Simulation summary

When the (101) face of orthorhombic Ni4B3 (space group Pnma, No. 62) (NSP calculation) is calculated with DFT (PBEsol), the surface formation energy is 2.52 J m-2. We ran r2SCAN+rVV10 on rhombohedral Na2HfO6H6 (space group R-3, No. 148) and found that its shear modulus is 25 GPa and its E is 61 GPa.